Computed values

Formula  Symmetry  Case  Theory  Remark  Result
ZrCp(NMe2)3 adsorbed on bare Ge(100), with buckled dimers (p(2×2))  -  coverage 0.78 per nm², intact  r2SCAN+rVV10  -  surface deformation energy 0.75 eV; adsorbate distortion energy 1.22 eV; interaction energy of the deformed adsorbate and surface -4.03 eV; non-local van der Waals contribution to the adsorption energy -0.94 eV
monoclinic HfO2(010) between W(110) electrodes  -  W atom (bonded to 1 O at 2.27 Å and 10 W at 2.59 to 3.29 Å; in the electrode's outer plane) in a stack  r²SCAN  one small model of the interface  Bader partial charge q of tungsten (ground state) 0.02 e
clean Mo(110) vs. amorphous SiO<sub>2</sub> with 4.1 OH/nm²  -  initial uptake of bis(cyclopentadienyl)dihydridomolybdenum after the inhibitor aniline (100 Pa; a full layer wherever it stays), precursor at 10 Pa  transition-state theory on r2SCAN+rVV10 (no better than guessing on published processes)  this method missed its lab check on sticking probabilities; first steps on ideal surfaces, not a film's selectivity; one patch of a glass that a learned potential made; the limits are for a further step that takes 1 s or no time; the slab has a lower form; this approach missed its lab check on selectivity; uptake on Mo(110) is rough; uptake on SiO2 may be too high  lower bound on the orders of magnitude by which uptake is faster on Mo(110) than on SiO<sub>2</sub> at 150 °C -23.1; lower bound on the orders of magnitude by which uptake is faster on Mo(110) than on SiO<sub>2</sub> at 250 °C -15.0; upper bound on log10 of the uptake-rate ratio, Mo(110) to SiO<sub>2</sub>, at 150 °C -15.6; upper bound on log10 of the uptake-rate ratio, Mo(110) to SiO<sub>2</sub>, at 250 °C -12.8
low-density a-InGaZnO<sub>4</sub> (4.75 g/cm³) with interstitial O  -  at a site where it rests at charge 0 as a peroxide ion, with O bonded to Ga at 1.86 Å, and O bonded to Zn at 1.97 Å, In at 2.14 Å  HSE06  a learned potential made the glass; not checked against measurements, and a related check on crystals missed; one site in one model  transition level (0/2-) above E<sub>v</sub> 1.64 eV
non-crystalline SiO<sub>2</sub> carrying 4.1 OH per nm² of surface  -  Al atom (bonded to 2 C and Cl, and to O of the surface) of intact adsorbed AlMe2Cl, coverage 0.69 per nm²  r2SCAN ΔSCF on r2SCAN+rVV10 geometries  not checked against measurements; one small patch, and a learned potential made the glass; the surface is metastable, as it has a lower form  Al 2p3/2 BE shift from the vapor-phase Me2AlCl value for Al with bonds to 2 C and Cl -1.60 eV; initial-state part of the Al 2p3/2 shift (relative to Al bonded to 2 C and Cl in gaseous AlMe2Cl) -0.87 eV; final-state (screening) part of the Al 2p3/2 shift (relative to Al bonded to 2 C and Cl in gaseous AlMe2Cl) -0.73 eV
bare NiSi (010) substrate (Pnma axes, b < a, c)  -  C atom (bonded to O, and to Ni of the surface) of intact adsorbed CO, coverage 0.89 per nm²  r2SCAN ΔSCF on r2SCAN+rVV10 geometries  not checked against measurements; the thin slab distorts; the surface is metastable, as it has a lower form  BE(C 1s) + Φ(adsorbate-free surface) − BE(C 1s, C bonded to O in CO gas) -5.41 eV; initial-state contribution to the C 1s core-level shift relative to C bonded to O in gas-phase CO, with the work function of the adsorbate-free surface added 0.44 eV; final-state term of ΔBE(C 1s) vs. C bonded to O in gas-phase CO, after adding the work function Φ of the adsorbate-free surface -5.85 eV
gaseous [Ga(OH)3]2  -  -  PBE0-D3(BJ)  -  dipole moment μ 0.00 D; orbital energy of the HOMO -8.71 eV; computed ε<sub>LUMO</sub> − ε<sub>HOMO</sub> 7.40 eV; zero-point energy (ZPE) 220.2 kJ/mol; S⦵(298 K) 474 J/(mol K); harmonic wavenumber of the most intense infrared absorption 896 cm^-1
Nd-doped layered hexagonal GaN (8.33% of cation sites, layers held flat)  -  stress-free, one quasi-random Ga44Nd4N48 cell  r2SCAN+rVV10  -  ECN(Ga) 3.6; mean Ga bond length 1.951 angstrom; ECN(Nd) 4.5; mean Nd bond length 2.299 angstrom; ECN(N) 3.4; mean N bond length 1.955 angstrom
Mn at the Σ19 (116)[1-10] symmetric tilt grain boundary in bcc Mo  -  substituting for Mo, 3.27 solute atoms per nm²  r2SCAN + Landauer transport  this method missed its lab check on pure metals' clean boundaries; what a magnetic solute adds depends strongly on the functional; the functionals differ on the solute's moment; may not be converged; the boundary changed form in its last relaxation  segregation-induced change in GB specific resistance -0.1 fΩ m²; resistance–area product (RA) 0.751 fΩ m²; mean electron reflection probability 48.2 %; ballistic Landauer conductance per unit area 0.6422 ×10¹⁵ S/m²
α-Al<sub>2</sub>O<sub>3</sub>  R-3c  C<sub>Al</sub>–F<sub>O</sub> complex, charge +2, atom: F with 3 Al at 1.85 to 2.13 Å, part of the defect  r²SCAN  -  ground-state q<sub>Bader</sub>(F) -0.92 e
gas-phase reaction SiCl3(CH2CH2CH3) + Si(NH2)3 → SiCl2(CH2CH2CH3) + SiCl(NH2)3  -  second reactant: a molecular model of a K centre, which is a threefold Si with an unpaired electron; surface modeled: silicon nitride  ωB97M-V//ωB97X-D3(BJ)  not checked against measurements  ΔH of reaction at 298 K -31.6 kJ/mol; Gibbs free energy of reaction at 100 °C and 1 bar -33.3 kJ/mol; Gibbs free energy of reaction at 200 °C and 1 bar -34.2 kJ/mol; Gibbs free energy of reaction at 300 °C and 1 bar -35.0 kJ/mol; Gibbs free energy of reaction at 400 °C and 1 bar -36.0 kJ/mol
α-PbO<sub>2</sub>-type TiO<sub>2</sub> supercell (8 formula units) containing 1 Zr on the Ti sublattice  -  stress-free  LDA  the same calculation in r2SCAN+rVV10 missed its lab check; these methods wrongly put other TiO2 phases below rutile; the α-PbO2-type cell's phonons weren't tested  energy difference ΔE relative to the rutile structure -49.3 meV per formula unit